First-principles data

| Compound | System | Functional | Remark | Emission bandwidth at 300 K for electron capture by a center of charge 0 [eV] |
|---|---|---|---|---|
| zinc-blende CdTe | substitutional Sb impurity at the Te site (SbTe) | HSE06 hybrid DFT | further charges may be stable | 0.27 |